Calculated properties

Within DFT (r2SCAN), Hg2F5 (P-1) is found to have an atomic volume of 14 Å^3/atom. Ir2In3 (Immm) was studied in DFT (r2SCAN), where its atomic volume equals 19 Å^3/atom.